crystal & symmetry & case & functional & result \\
\hline
LiAlGe & F-43m & - & HSE06 & calculated VBM–CBM gap 0.42 eV \\
MgFeF6 & P42nm & - & r²SCAN & average volume per atom 12.2 A^3/atom \\
Sr3CaSiI4 & C2/m & - & HSE06, on r2SCAN+rVV10's cells & dE_g/dP (HSE06) -173 meV per GPa; HSE06 band gap volume deformation potential 3.29 eV \\
NaCuFe2O4 & P21 & - & r2SCAN+rVV10 & average volume per atom 13.7 A^3/atom \\
BiInTe3 & R3m & - & r2SCAN+rVV10 & density 6.49 g/cm³; energy relative to competing phases 28 meV/atom; cohesion energy 2.85 eV per atom \\
Ta2Ni9Zn & P-3m1 & - & r²SCAN & average volume per atom 11.7 A^3/atom \\
POF3 (phosphorus oxyfluoride) & P-3m1 & - & r2SCAN+D4 & formation enthalpy -2.66 eV per atom \\
Ta2Nb2W3 & I4/mmm & treated as non-magnetic & r²SCAN & average volume per atom 17.0 A^3/atom \\